Calculated properties

Crystal & Space group & System & Functional & Result \\
\hline
Cu$_{2}$BaO$_{2}$ & I4$_{1}$/amd, #141 & - & a learned potential, on slabs that it relaxed and DFT didn't & mean surface energy of the equilibrium shape, from slabs that a learned potential relaxed and DFT didn't 0.87 J/m²; share of the equilibrium shape on its main form of face, from slabs that a learned potential relaxed and DFT didn't 35 %; flatness of the equilibrium shape, from slabs that a learned potential relaxed and DFT didn't 1.01; elongation of the equilibrium shape, from slabs that a learned potential relaxed and DFT didn't 1; sphericity of the equilibrium shape, from slabs that a learned potential relaxed and DFT didn't 0.94 \\
LiLa2I3 & I4/mmm & face: (0 0 1) & a learned potential, on slabs that it relaxed and DFT didn't & mean surface energy of the equilibrium shape, from slabs that a learned potential relaxed and DFT didn't 0.32 J/m²; share of the equilibrium shape on its main form of face, from slabs that a learned potential relaxed and DFT didn't 44 %; flatness of the equilibrium shape, from slabs that a learned potential relaxed and DFT didn't 2; elongation of the equilibrium shape, from slabs that a learned potential relaxed and DFT didn't 1; sphericity of the equilibrium shape, from slabs that a learned potential relaxed and DFT didn't 0.85; share of the equilibrium shape on {001}, from slabs that a learned potential relaxed and DFT didn't 40 % \\
La$_{3}$Sr$_{2}$Ge$_{3}$ & P6$_{3}$/mcm, #193 & face: (0 0 1) & a learned potential, on slabs that it relaxed and DFT didn't & mean surface energy of the equilibrium shape, from slabs that a learned potential relaxed and DFT didn't 0.85 J/m²; share of the equilibrium shape on its main form of face, from slabs that a learned potential relaxed and DFT didn't 41 %; flatness of the equilibrium shape, from slabs that a learned potential relaxed and DFT didn't 1.38; elongation of the equilibrium shape, from slabs that a learned potential relaxed and DFT didn't 1; sphericity of the equilibrium shape, from slabs that a learned potential relaxed and DFT didn't 0.95; share of the equilibrium shape on {001}, from slabs that a learned potential relaxed and DFT didn't 3 % \\
Ga$_{2}$Cs$_{2}$Te$_{5}$ & C2/c, #15 & - & a learned potential, on slabs that it relaxed and DFT didn't & mean surface energy of the equilibrium shape, from slabs that a learned potential relaxed and DFT didn't 0.20 J/m²; share of the equilibrium shape on its main form of face, from slabs that a learned potential relaxed and DFT didn't 50 %; flatness of the equilibrium shape, from slabs that a learned potential relaxed and DFT didn't 1.05; elongation of the equilibrium shape, from slabs that a learned potential relaxed and DFT didn't 2.46; sphericity of the equilibrium shape, from slabs that a learned potential relaxed and DFT didn't 0.84 \\
Gd$_{2}$O$_{3}$ & R$\bar{3}$m, #166 & - & a learned potential, on slabs that it relaxed and DFT didn't & mean surface energy of the equilibrium shape, from slabs that a learned potential relaxed and DFT didn't 0.93 J/m²; share of the equilibrium shape on its main form of face, from slabs that a learned potential relaxed and DFT didn't 55 %; flatness of the equilibrium shape, from slabs that a learned potential relaxed and DFT didn't 2.43; elongation of the equilibrium shape, from slabs that a learned potential relaxed and DFT didn't 1; sphericity of the equilibrium shape, from slabs that a learned potential relaxed and DFT didn't 0.80 \\
In$_{2}$Pt$_{2}$K & I4/mmm, #139 & face: (0 0 1) & a learned potential, on slabs that it relaxed and DFT didn't & mean surface energy of the equilibrium shape, from slabs that a learned potential relaxed and DFT didn't 0.88 J/m²; share of the equilibrium shape on its main form of face, from slabs that a learned potential relaxed and DFT didn't 31 %; flatness of the equilibrium shape, from slabs that a learned potential relaxed and DFT didn't 1.06; elongation of the equilibrium shape, from slabs that a learned potential relaxed and DFT didn't 1; sphericity of the equilibrium shape, from slabs that a learned potential relaxed and DFT didn't 0.96; share of the equilibrium shape on {001}, from slabs that a learned potential relaxed and DFT didn't 5 % \\
Ba3Nb6Si4O26 & P-62m & - & a learned potential, on slabs that it relaxed and DFT didn't & mean surface energy of the equilibrium shape, from slabs that a learned potential relaxed and DFT didn't 1.42 J/m²; share of the equilibrium shape on its main form of face, from slabs that a learned potential relaxed and DFT didn't 71 %; flatness of the equilibrium shape, from slabs that a learned potential relaxed and DFT didn't 1.16; elongation of the equilibrium shape, from slabs that a learned potential relaxed and DFT didn't 1; sphericity of the equilibrium shape, from slabs that a learned potential relaxed and DFT didn't 0.93 \\
Ni$_{2}$MgNd$_{2}$ & P4/mbm, #127 & face: (0 0 1) & a learned potential, on slabs that it relaxed and DFT didn't & mean surface energy of the equilibrium shape, from slabs that a learned potential relaxed and DFT didn't 1.25 J/m²; share of the equilibrium shape on its main form of face, from slabs that a learned potential relaxed and DFT didn't 35 %; flatness of the equilibrium shape, from slabs that a learned potential relaxed and DFT didn't 1; elongation of the equilibrium shape, from slabs that a learned potential relaxed and DFT didn't 1.02; sphericity of the equilibrium shape, from slabs that a learned potential relaxed and DFT didn't 0.97; share of the equilibrium shape on {001}, from slabs that a learned potential relaxed and DFT didn't 4 % \\
BaMgTe2 & R-3m & - & a learned potential, on slabs that it relaxed and DFT didn't & mean surface energy of the equilibrium shape, from slabs that a learned potential relaxed and DFT didn't 0.34 J/m²; share of the equilibrium shape on its main form of face, from slabs that a learned potential relaxed and DFT didn't 98 %; flatness of the equilibrium shape, from slabs that a learned potential relaxed and DFT didn't 1; elongation of the equilibrium shape, from slabs that a learned potential relaxed and DFT didn't 1.01; sphericity of the equilibrium shape, from slabs that a learned potential relaxed and DFT didn't 0.81 \\
ZnAs$_{2}$O$_{4}$ & P4$_{2}$/mbc, #135 & - & a learned potential, on slabs that it relaxed and DFT didn't & mean surface energy of the equilibrium shape, from slabs that a learned potential relaxed and DFT didn't 0.43 J/m²; share of the equilibrium shape on its main form of face, from slabs that a learned potential relaxed and DFT didn't 52 %; flatness of the equilibrium shape, from slabs that a learned potential relaxed and DFT didn't 1; elongation of the equilibrium shape, from slabs that a learned potential relaxed and DFT didn't 1.59; sphericity of the equilibrium shape, from slabs that a learned potential relaxed and DFT didn't 0.88 \\
SnGaHg$_{2}$ & I$\bar{4}$2d, #122 & face: (0 0 1) & a learned potential, on slabs that it relaxed and DFT didn't & mean surface energy of the equilibrium shape, from slabs that a learned potential relaxed and DFT didn't 0.55 J/m²; share of the equilibrium shape on its main form of face, from slabs that a learned potential relaxed and DFT didn't 41 %; flatness of the equilibrium shape, from slabs that a learned potential relaxed and DFT didn't 1; elongation of the equilibrium shape, from slabs that a learned potential relaxed and DFT didn't 1; sphericity of the equilibrium shape, from slabs that a learned potential relaxed and DFT didn't 0.95; share of the equilibrium shape on {001}, from slabs that a learned potential relaxed and DFT didn't 12 % \\
Ir & C2/m, #12 & - & a learned potential, on slabs that it relaxed and DFT didn't & mean surface energy of the equilibrium shape, from slabs that a learned potential relaxed and DFT didn't 2.32 J/m²; share of the equilibrium shape on its main form of face, from slabs that a learned potential relaxed and DFT didn't 25 %; flatness of the equilibrium shape, from slabs that a learned potential relaxed and DFT didn't 1.5; elongation of the equilibrium shape, from slabs that a learned potential relaxed and DFT didn't 1.06; sphericity of the equilibrium shape, from slabs that a learned potential relaxed and DFT didn't 0.91 \\
Be8Se9 & C2 & - & a learned potential, on slabs that it relaxed and DFT didn't & mean surface energy of the equilibrium shape, from slabs that a learned potential relaxed and DFT didn't 0.23 J/m²; share of the equilibrium shape on its main form of face, from slabs that a learned potential relaxed and DFT didn't 78 %; flatness of the equilibrium shape, from slabs that a learned potential relaxed and DFT didn't 6.96; elongation of the equilibrium shape, from slabs that a learned potential relaxed and DFT didn't 1.02; sphericity of the equilibrium shape, from slabs that a learned potential relaxed and DFT didn't 0.51 \\
Sn$_{2}$KSb$_{2}$ & R$\bar{3}$m, #166 & - & a learned potential, on slabs that it relaxed and DFT didn't & mean surface energy of the equilibrium shape, from slabs that a learned potential relaxed and DFT didn't 0.46 J/m²; share of the equilibrium shape on its main form of face, from slabs that a learned potential relaxed and DFT didn't 62 %; flatness of the equilibrium shape, from slabs that a learned potential relaxed and DFT didn't 1; elongation of the equilibrium shape, from slabs that a learned potential relaxed and DFT didn't 1.11; sphericity of the equilibrium shape, from slabs that a learned potential relaxed and DFT didn't 0.95 \\
GaLaF & R$\bar{3}$m, #166 & - & a learned potential, on slabs that it relaxed and DFT didn't & mean surface energy of the equilibrium shape, from slabs that a learned potential relaxed and DFT didn't 0.93 J/m²; share of the equilibrium shape on its main form of face, from slabs that a learned potential relaxed and DFT didn't 32 %; flatness of the equilibrium shape, from slabs that a learned potential relaxed and DFT didn't 1.51; elongation of the equilibrium shape, from slabs that a learned potential relaxed and DFT didn't 1; sphericity of the equilibrium shape, from slabs that a learned potential relaxed and DFT didn't 0.91 \\
In$_{2}$CaCs$_{4}$As$_{4}$ & Pccm, #49 & - & a learned potential, on slabs that it relaxed and DFT didn't & mean surface energy of the equilibrium shape, from slabs that a learned potential relaxed and DFT didn't 0.19 J/m²; share of the equilibrium shape on its main form of face, from slabs that a learned potential relaxed and DFT didn't 47 %; flatness of the equilibrium shape, from slabs that a learned potential relaxed and DFT didn't 1.27; elongation of the equilibrium shape, from slabs that a learned potential relaxed and DFT didn't 3.42; sphericity of the equilibrium shape, from slabs that a learned potential relaxed and DFT didn't 0.72 \\
2H-BaNiO3 & P63/mmc & - & a learned potential, on slabs that it relaxed and DFT didn't & mean surface energy of the equilibrium shape, from slabs that a learned potential relaxed and DFT didn't 1.04 J/m²; share of the equilibrium shape on its main form of face, from slabs that a learned potential relaxed and DFT didn't 67 %; flatness of the equilibrium shape, from slabs that a learned potential relaxed and DFT didn't 1; elongation of the equilibrium shape, from slabs that a learned potential relaxed and DFT didn't 2.11; sphericity of the equilibrium shape, from slabs that a learned potential relaxed and DFT didn't 0.87 \\
ordered CoGe$_{0.25}$Si$_{1.75}$ & Fd$\bar{3}$m, #227 & - & a learned potential, on slabs that it relaxed and DFT didn't & mean surface energy of the equilibrium shape, from slabs that a learned potential relaxed and DFT didn't 1.73 J/m²; share of the equilibrium shape on its main form of face, from slabs that a learned potential relaxed and DFT didn't 71 %; flatness of the equilibrium shape, from slabs that a learned potential relaxed and DFT didn't 1; elongation of the equilibrium shape, from slabs that a learned potential relaxed and DFT didn't 1; sphericity of the equilibrium shape, from slabs that a learned potential relaxed and DFT didn't 0.91 \\
Ba3SiO5 & I4/mcm & face: (0 0 1) & a learned potential, on slabs that it relaxed and DFT didn't & mean surface energy of the equilibrium shape, from slabs that a learned potential relaxed and DFT didn't 0.93 J/m²; share of the equilibrium shape on its main form of face, from slabs that a learned potential relaxed and DFT didn't 42 %; flatness of the equilibrium shape, from slabs that a learned potential relaxed and DFT didn't 1; elongation of the equilibrium shape, from slabs that a learned potential relaxed and DFT didn't 1.09; sphericity of the equilibrium shape, from slabs that a learned potential relaxed and DFT didn't 0.94; share of the equilibrium shape on {001}, from slabs that a learned potential relaxed and DFT didn't 0.00 % \\
KNiO2 & C2/m & - & a learned potential, on slabs that it relaxed and DFT didn't & mean surface energy of the equilibrium shape, from slabs that a learned potential relaxed and DFT didn't 0.42 J/m²; share of the equilibrium shape on its main form of face, from slabs that a learned potential relaxed and DFT didn't 63 %; flatness of the equilibrium shape, from slabs that a learned potential relaxed and DFT didn't 1.78; elongation of the equilibrium shape, from slabs that a learned potential relaxed and DFT didn't 2.49; sphericity of the equilibrium shape, from slabs that a learned potential relaxed and DFT didn't 0.75 \\
Bi$_{2}$Ta$_{5}$Te$_{2}$ & P4/mmm, #123 & - & a learned potential, on slabs that it relaxed and DFT didn't & mean surface energy of the equilibrium shape, from slabs that a learned potential relaxed and DFT didn't 0.57 J/m²; share of the equilibrium shape on its main form of face, from slabs that a learned potential relaxed and DFT didn't 68 %; flatness of the equilibrium shape, from slabs that a learned potential relaxed and DFT didn't 4.37; elongation of the equilibrium shape, from slabs that a learned potential relaxed and DFT didn't 1; sphericity of the equilibrium shape, from slabs that a learned potential relaxed and DFT didn't 0.65 \\
V$_{4}$Al$_{2}$O$_{13}$ & C2/m, #12 & - & a learned potential, on slabs that it relaxed and DFT didn't & mean surface energy of the equilibrium shape, from slabs that a learned potential relaxed and DFT didn't 0.44 J/m²; share of the equilibrium shape on its main form of face, from slabs that a learned potential relaxed and DFT didn't 60 %; flatness of the equilibrium shape, from slabs that a learned potential relaxed and DFT didn't 2.54; elongation of the equilibrium shape, from slabs that a learned potential relaxed and DFT didn't 1.29; sphericity of the equilibrium shape, from slabs that a learned potential relaxed and DFT didn't 0.72 \\
W$_{5}$Nb$_{4}$ & Im$\bar{3}$m, #229 & - & a learned potential, on slabs that it relaxed and DFT didn't & mean surface energy of the equilibrium shape, from slabs that a learned potential relaxed and DFT didn't 3.26 J/m²; share of the equilibrium shape on its main form of face, from slabs that a learned potential relaxed and DFT didn't 80 %; flatness of the equilibrium shape, from slabs that a learned potential relaxed and DFT didn't 1; elongation of the equilibrium shape, from slabs that a learned potential relaxed and DFT didn't 1; sphericity of the equilibrium shape, from slabs that a learned potential relaxed and DFT didn't 0.94 \\
LaNb3O9 & P63/m & - & a learned potential, on slabs that it relaxed and DFT didn't & mean surface energy of the equilibrium shape, from slabs that a learned potential relaxed and DFT didn't 0.53 J/m²; share of the equilibrium shape on its main form of face, from slabs that a learned potential relaxed and DFT didn't 69 %; flatness of the equilibrium shape, from slabs that a learned potential relaxed and DFT didn't 1; elongation of the equilibrium shape, from slabs that a learned potential relaxed and DFT didn't 1.92; sphericity of the equilibrium shape, from slabs that a learned potential relaxed and DFT didn't 0.88 \\
MgIn2SnSb4 & P-42m & - & a learned potential, on slabs that it relaxed and DFT didn't & mean surface energy of the equilibrium shape, from slabs that a learned potential relaxed and DFT didn't 0.65 J/m²; share of the equilibrium shape on its main form of face, from slabs that a learned potential relaxed and DFT didn't 27 %; flatness of the equilibrium shape, from slabs that a learned potential relaxed and DFT didn't 1; elongation of the equilibrium shape, from slabs that a learned potential relaxed and DFT didn't 1; sphericity of the equilibrium shape, from slabs that a learned potential relaxed and DFT didn't 0.97 \\
Ba$_{6}$Hf$_{3}$O$_{14}$ & C2/c, #15 & - & a learned potential, on slabs that it relaxed and DFT didn't & mean surface energy of the equilibrium shape, from slabs that a learned potential relaxed and DFT didn't 0.81 J/m²; share of the equilibrium shape on its main form of face, from slabs that a learned potential relaxed and DFT didn't 57 %; flatness of the equilibrium shape, from slabs that a learned potential relaxed and DFT didn't 2.44; elongation of the equilibrium shape, from slabs that a learned potential relaxed and DFT didn't 1.01; sphericity of the equilibrium shape, from slabs that a learned potential relaxed and DFT didn't 0.77 \\
La5AgS8 & I-4 & - & a learned potential, on slabs that it relaxed and DFT didn't & mean surface energy of the equilibrium shape, from slabs that a learned potential relaxed and DFT didn't 0.89 J/m²; share of the equilibrium shape on its main form of face, from slabs that a learned potential relaxed and DFT didn't 24 %; flatness of the equilibrium shape, from slabs that a learned potential relaxed and DFT didn't 1; elongation of the equilibrium shape, from slabs that a learned potential relaxed and DFT didn't 1.15; sphericity of the equilibrium shape, from slabs that a learned potential relaxed and DFT didn't 0.96 \\
hexagonal diamond Si & P6$_{3}$/mmc, #194 & - & a learned potential, on slabs that it relaxed and DFT didn't & mean surface energy of the equilibrium shape, from slabs that a learned potential relaxed and DFT didn't 1.66 J/m²; share of the equilibrium shape on its main form of face, from slabs that a learned potential relaxed and DFT didn't 23 %; flatness of the equilibrium shape, from slabs that a learned potential relaxed and DFT didn't 1; elongation of the equilibrium shape, from slabs that a learned potential relaxed and DFT didn't 1.21; sphericity of the equilibrium shape, from slabs that a learned potential relaxed and DFT didn't 0.98 \\
Hf$_{2}$Tl$_{3}$BBi$_{2}$ & P$\bar{3}$m1, #164 & - & a learned potential, on slabs that it relaxed and DFT didn't & mean surface energy of the equilibrium shape, from slabs that a learned potential relaxed and DFT didn't 0.60 J/m²; share of the equilibrium shape on its main form of face, from slabs that a learned potential relaxed and DFT didn't 55 %; flatness of the equilibrium shape, from slabs that a learned potential relaxed and DFT didn't 2.81; elongation of the equilibrium shape, from slabs that a learned potential relaxed and DFT didn't 1; sphericity of the equilibrium shape, from slabs that a learned potential relaxed and DFT didn't 0.78 \\
SnCuCsS$_{3}$ & P222$_{1}$, #17 & - & a learned potential, on slabs that it relaxed and DFT didn't & mean surface energy of the equilibrium shape, from slabs that a learned potential relaxed and DFT didn't 0.39 J/m²; share of the equilibrium shape on its main form of face, from slabs that a learned potential relaxed and DFT didn't 36 %; flatness of the equilibrium shape, from slabs that a learned potential relaxed and DFT didn't 1.44; elongation of the equilibrium shape, from slabs that a learned potential relaxed and DFT didn't 1.1; sphericity of the equilibrium shape, from slabs that a learned potential relaxed and DFT didn't 0.89 \\
bixbyite-type Fe$_{2}$O$_{3}$ & - & - & a learned potential, on slabs that it relaxed and DFT didn't & mean surface energy of the equilibrium shape, from slabs that a learned potential relaxed and DFT didn't 1.14 J/m²; share of the equilibrium shape on its main form of face, from slabs that a learned potential relaxed and DFT didn't 98 %; flatness of the equilibrium shape, from slabs that a learned potential relaxed and DFT didn't 1; elongation of the equilibrium shape, from slabs that a learned potential relaxed and DFT didn't 1; sphericity of the equilibrium shape, from slabs that a learned potential relaxed and DFT didn't 0.85 \\
perovskite NiLaO$_{3}$ & R$\bar{3}$c, #167 & - & a learned potential, on slabs that it relaxed and DFT didn't & mean surface energy of the equilibrium shape, from slabs that a learned potential relaxed and DFT didn't 1.55 J/m²; share of the equilibrium shape on its main form of face, from slabs that a learned potential relaxed and DFT didn't 42 %; flatness of the equilibrium shape, from slabs that a learned potential relaxed and DFT didn't 1.01; elongation of the equilibrium shape, from slabs that a learned potential relaxed and DFT didn't 1; sphericity of the equilibrium shape, from slabs that a learned potential relaxed and DFT didn't 0.94 \\